r2SCAN+rVV10 gives a (1-10) slab of triclinic Ni7 Ta3 (space group P-1, no. 2) (nonmagnetic calculation) a workfunction of 4.72 eV.
r2SCAN+U predicts that CaCuSi4O10 (space group P4/ncc) (remark: the magnetic order is undecided) has a total magnetic moment per atom of 0.06 Bohr magnetons per atom.